DFT results

1. Cs2MnF4 [I4/mmm]: r2SCAN+U electron density-of-states effective mass 0.45 m0, effective DOS Nc (T = 300 K) 7.5e+18 cm⁻³, energy offset of the next same-spin conduction band 0.82 eV, hole effective mass mp* 34 m0, mh* (DOS) 19 m0, NV (300 K) 2e+21 cm⁻³